First-principles data

Task: estimate the HSE12 result for intermetallic IrRu4Ni3 (#10).
Answer: density of states within about 0.4 eV of the Fermi level 0.704 states/eV per atom